{"formula": "AlGaFe", "sg": "I4mm", "xc": "DFT-r2SCAN", "shear modulus [GPa]": 98, "modulus of elasticity [GPa]": 231}
{"formula": "ZnPt₂Ni", "sg": "P4/mmm", "xc": "DFT-r2SCAN", "shear modulus [GPa]": 78, "modulus of elasticity [GPa]": 208}
{"formula": "Pt₂Fe₃LiO₉", "sg": "P6₃/mcm", "xc": "r2SCAN+U", "shear modulus [GPa]": 75, "modulus of elasticity [GPa]": 199}
{"formula": "MgBaK₂I₆", "sg": "Cmc2₁", "xc": "DFT-r2SCAN", "shear modulus [GPa]": 4, "modulus of elasticity [GPa]": 12}
{"formula": "MnGa2", "sg": "P4/mmm", "xc": "DFT-r2SCAN", "shear modulus [GPa]": 47, "modulus of elasticity [GPa]": 116}
{"formula": "Os₄Re₅B", "sg": "P6₃/mmc", "xc": "DFT-r2SCAN", "shear modulus [GPa]": 220, "modulus of elasticity [GPa]": 557}
{"formula": "BaPd6TiSe2S6", "sg": "R-3", "xc": "DFT-r2SCAN", "shear modulus [GPa]": 29, "modulus of elasticity [GPa]": 79}
{"formula": "Co₂CrVSi₂", "sg": "P2₁/m", "xc": "DFT-r2SCAN", "shear modulus [GPa]": 116, "modulus of elasticity [GPa]": 286}